slab model of the antipolar orthorhombic Pbca ZrO2 (001) surface (free-standing, 6 cation layers), indexed using lattice parameters 10.1, 5.3 and 5.1 Å, applied biaxial strain of -3%, nothing adsorbed | r2SCAN+rVV10 (remark: not checked against measurements) | spacing between cation layers 1 and 2 (counted from the surface, mean of both faces) 2.574 Å | spacing between cation layers 2 and 3 (counted from the surface, mean of both faces) 2.603 Å | spacing between cation layers 3 and 4 (counted from the surface, mean of both faces) 2.598 Å
gaseous SbHCl⁻, anion of: chlorohydridoantimony | ωB97M-V//ωB97X-D3(BJ) | ground-state spin multiplicity 1
CH3OH/W(110) | r2SCAN+rVV10//rev-vdW-DF2 (remark: the same calculation in rev-vdW-DF2 missed its lab check on binding energies) | harmonic free energy of adsorption at 10 Pa (200 °C) 0.14 eV | harmonic free energy of adsorption at 10 Pa (300 °C) 0.37 eV | harmonic free energy of adsorption at 10 Pa (400 °C) 0.60 eV
Co/Si-terminated CoSi2(110) with adsorbed CoCl | optB88-vdW//rev-vdW-DF2 (remark: the same calculation in rev-vdW-DF2 missed its lab check) | formation energy (against Co(s), HCl(g) and H2(g)) -1.66 eV
GaN, phosphorus–fluorine complex (PN–FN), energetically preferred configuration in each charge state | DD-r2SCAN (remark: its two charges lie on unlike sites or axes; not checked against measurements) | transition level above valence band (+2/0) 2.51 eV | pressure coefficient of the transition level's height above the valence band (+2/0) -3 meV/GPa | pressure coefficient of the transition level's depth below the conduction band (+2/0) 41 meV/GPa
α-quartz SiO2 (P3_221), zirconium–carbon complex (ZrSi–CO), charge +2, C1 symmetry, local vibrational mode: the only one, mainly a stretch of O-C | HSE06 at r2SCAN's lattice (remark: its lab check passed, but had no case like this) | harmonic wavenumber 1610 cm-1
an isolated pair of neutral Cr and Ge atoms, lowest electronic state found, spin-unrestricted | scalar-relativistic r2SCAN | expectation value of S² (0.25 Å apart) 0.00 | expectation value of S² (0.3 Å apart) 0.00 | expectation value of S² (0.35 Å apart) 0.00 | expectation value of S² (0.4 Å apart) 0.00 | expectation value of S² (0.45 Å apart) 0.00 | expectation value of S² (0.5 Å apart) 0.00
(41-54) twin boundary of MoP with the WC structure | r2SCAN + Landauer transport (remark: this method missed its lab check on pure metals' clean boundaries) | specific resistance 1.67 fΩ m² | mean electron reflection probability 52.9 % | Landauer conductance per area 0.3171 ×10¹⁵ S/m²
clean Cu(111), C atom (in C5H5Ru; bonded to H, 2 C and Ru; one of 5 alike) of the adsorbed product of the step RuCp2 → Ru(C5H5)* + C5H5*, surface coverage 1.14 nm⁻² | PBEsol ΔSCF on r2SCAN+rVV10 geometries (remark: not checked against measurements; the product may have lower forms) | core-level C 1s binding-energy shift (relative to C bonded to H, 2 C and Ru in gaseous RuCp2, after adding the adsorbate-free surface's work function) -0.70 eV
α-In2Se3-structured bilayer Ga2S3 with cation coordination 4-6-6-4 and site sequence AbBcA BaCcB from bottom to top, atomic planes listed from the bottom, A/B/C for anions and a/b/c for cations | rev-vdW-DF2 (remark: not checked against measurements) | valence band maximum relative to the vacuum above -5.501 eV | conduction band minimum relative to the vacuum above -3.970 eV
bare Mo(110), MoCl5 adsorbed on a full inhibitor layer of 1,3-dimethylimidazol-2-ylidene (bound by IMe → C5H7N2* + ½ H2; 2.6 per nm²), less one molecule per cell,, 1.54 nm² cell | transition-state theory on r2SCAN+rVV10 (remark: not checked against measurements; with estimated vibrations) | Arrhenius activation energy of molecular desorption (400 °C) 5.65 eV | log10 of the prefactor of molecular desorption in s⁻¹ (400 °C) 18.1 | log10 of the rate constant of molecular desorption in s⁻¹ (250 °C) -36.4 | log10 of the rate constant of molecular desorption in s⁻¹ (400 °C) -24.2 | log10 of the rate constant of molecular desorption in s⁻¹ (550 °C) -16.5
gas-phase reaction NbF4I → NbF4 + I | r2SCAN-D4//PBE0-D3(BJ) (remark: not checked against measurements) | bond dissociation enthalpy at 298 K 228.2 kJ/mol